At the DFT-HSE06 level, an O atom (bonded to 1 H at 0.97 Å and 2 In at 2.10 to 2.22 Å; bonded to the added H; 3.0 Å into the amorphous In2O3 from the interface) at Al on In's site with added H (charge +1; 3.5 Å into the amorphous In2O3 from the interface) in a stack of amorphous HfO2 on amorphous In2O3 (remark: one small model of the interface; includes a wider rearrangement of the stack) shows an intrinsic-atomic-orbital (IAO) charge of O (ground state) of -0.77 e.
At the DFT-HSE06 level, an O atom (bonded to 3 Zr at 2.06 to 2.13 Å; 2.6 Å from the defect's centre; 2.1 Å into the amorphous ZrO2 from the interface) at interstitial H (charge -1; 0.4 Å into the amorphous SiO2 from the interface) in a stack of amorphous ZrO<sub>2</sub> on an amorphous SiO<sub>2</sub> substrate (remark: one small model of the interface; includes a wider rearrangement of the stack) shows an intrinsic-atomic-orbital (IAO) charge of O (ground state) of -0.78 e.